LDA run on tetragonal MgSeO4 [No. 82] (remark: doubtful) finished: hole eff. mass (directional harmonic avg.) = 8.992 m_0
PET-OMat-S (machine-learned potential) run on monoclinic NaNiO2 [No. 14], (110) surface, 11.7 Å thick layer finished: surface energy = 1.18 J m⁻²
SCAN+rVV10 run on tetragonal ScPt2Zn [No. 119], (100) surface, 3.8 Å thick layer (remark: doubtful: it includes the strain energy of another functional's geometry) finished: surface energy = 1.68 J m⁻²
PBEsol run on ZrTi3Se8, neutral Se vacancy (next to 2 Ti and 1 Zr) in a sheet, 36-atom cell finished: WF = 5.15 eV
PET-OMat-S (machine-learned potential) run on Mn5Si3-type Zr5Si3 [P63/mcm], Ta substituting for Zr (8-fold site), 1 in 20 finished: substitution energy = 0.25 eV
SOGGA run on tetragonal VHfTaC3 [No. 107], (110) surface, 4.4 Å thick layer finished: WF = 3.37 eV
r2SCAN+rVV10 run on tetragonal MgHf4Zn [No. 123], (101) surface, 12.2 Å thick layer finished: surface energy = 2.13 J m⁻²
HSE06 run on triclinic MoW5Fe2S8 [No. 1] finished: total magnetic moment per atom = 0.50 μB/atom